Calculated properties

At the r2SCAN meta-GGA level, the (10$\bar{1}$1) GaZn$_{3}$Zr$_{2}$ surface in #166 shows a surface energy σ of 1.71 J/m2. According to r2SCAN meta-GGA, the (102) TiP$_{2}$ surface in #62 has a surface energy σ of 1.25 J/m2. According to DFT (PBEsol), the (001) Pd$_{7}$W surface in #139 has a surface energy σ of 1.76 J/m2. According to r2SCAN meta-GGA, the (221) surface of Hf2ZrGe2 in P4/mbm has a surface energy σ of 1.87 J/m2.